According to DD-r²SCAN, an Au-on-Ga substitution (Au_{Ga}) in zincblende GaAs (spin state with total moment 3 μB for defect charge +1 and 2 μB for defect charge 0) (remark: the spin is unsure) has a total mass-weighted distortion ΔQ (+1/0) of 2.87 amu^½ Å and a maximum ionic displacement between the +1 and 0 charge states of 0.12 angstrom.

At the DD-r²SCAN level, a Ga vacancy (V_{Ga}) in cubic GaP (spin state with total moment 2 μB for defect charge -1 and 1 μB for defect charge -2) shows a total mass-weighted distortion ΔQ (-1/-2) of 2.61 amu^½ Å and a maximum ionic displacement between the -1 and -2 charge states of 0.23 angstrom.

According to HISS, a Hf-on-Y substitution (Hf_{Y}) in cubic Y2O3 (space group Ia-3, no. 206) (Y site with O coordination number 6 and average bond distance 2.28 Å, supercell moment 1 μB for charge 0, 0 μB for charge -1, metastable atomic arrangement for charge -1) has a total mass-weighted distortion ΔQ (0/-1) of 2.16 amu^½ Å and a maximum ionic displacement between the 0 and -1 charge states of 0.11 angstrom.

At the DD-r²SCAN level, the Sn-P pair (Sn_{Si}–P_{Si}) in alpha-quartz SiO2 (net magnetization 1 μB (q = 0), 0 μB (q = -1), metastable geometry for q = 0) shows a total mass-weighted distortion ΔQ (0/-1) of 7.65 amu^½ Å and a maximum ionic displacement between the 0 and -1 charge states of 0.98 angstrom.

At the HISS level, As on O's site in monoclinic ZrO2 (space group P21/c) (on the O site with 3 Zr neighbours at a mean 2.09 Å, net spin 1 μB at charge +2 and 0 μB at charge +1) (remark: it has rearranged away from the named sites; one charge is never the lowest (negative U)) shows a total mass-weighted distortion ΔQ (+2/+1) of 4.34 amu^½ Å and a maximum ionic displacement between the +2 and +1 charge states of 0.37 angstrom.

At the DD-r²SCAN level, a Cu-on-Si substitution (Cu_{Si}) in sinoite (Si2N2O) (spin state with total moment 3 μB for defect charge 0 and 2 μB for defect charge -1) shows a total mass-weighted distortion ΔQ (0/-1) of 1.74 amu^½ Å and a maximum ionic displacement between the 0 and -1 charge states of 0.14 angstrom.

At the DFT-HSE06 level, a C-on-O substitution (C_{O}) in rutile SnO2 (spin state with total moment 0 μB for defect charge +6 and 1 μB for defect charge +5) (remark: it has rearranged away from the named sites; the same atoms are lower as another defect; one charge is never the lowest (negative U); an unsure charge correction) shows a total mass-weighted distortion ΔQ (+6/+5) of 3.11 amu^½ Å and a maximum ionic displacement between the +6 and +5 charge states of 0.15 angstrom.

At the DFT-HSE06 level, As on N's site next to a vacancy of N in wurtzite GaN (space group P63mc) (net spin 0 μB at charge +3 and 1 μB at charge +2, in a metastable form at charge +2) (remark: one charge is never the lowest (negative U)) shows a total mass-weighted distortion ΔQ (+3/+2) of 4.20 amu^½ Å and a maximum ionic displacement between the +3 and +2 charge states of 0.29 angstrom.

According to HISS, Y on Hf's site next to interstitial H in monoclinic HfO2 (space group P21/c) (net spin 1 μB at charge -1 and 0 μB at charge -2, in a metastable form at charge -2) (remark: one charge is never the lowest (negative U); the pair isn't bound at some charges) has a total mass-weighted distortion ΔQ (-1/-2) of 2.43 amu^½ Å and a maximum ionic displacement between the -1 and -2 charge states of 0.13 angstrom.

At the DFT-HSE06 level, Zn on Ga's site in β-Ga2O3 (space group C2/m) (on the Ga site with 4 O neighbours at a mean 1.84 Å, net spin 2 μB at charge +1 and 1 μB at charge 0, in a metastable form at charge 0) shows a total mass-weighted distortion ΔQ (+1/0) of 2.42 amu^½ Å and a maximum ionic displacement between the +1 and 0 charge states of 0.25 angstrom.

At the HISS level, the Pt-Bi pair (Pt_{Si}–Bi_{Si}) in diamond cubic Si (space group Fd-3m, no. 227) (net magnetization 1 μB (q = 0), 0 μB (q = -1), metastable geometry for q = -1) (remark: the spin is unsure) shows a total mass-weighted distortion ΔQ (0/-1) of 1.27 amu^½ Å and a maximum ionic displacement between the 0 and -1 charge states of 0.08 angstrom.

According to DFT-HSE06, N_O point defect close to the interface of amorphous Al2O3 on amorphous InGaZn4O7 (interface 1, depth 1.0 Å into a-InGaZn4O7, CN(Al) = 1, CN(Ga) = 2, CN(Zn) = 1) (remark: one site in one model; the glass itself may hold the carrier; a nearby site is lower; a lower state of another sort isn't counted; includes a wider rearrangement of the stack; not converged with the cell's size; an unsure charge correction; this method missed its lab check; includes rebonding) has a mass-weighted distortion ΔQ (+5/+2) of 15.6 amu^½ Å.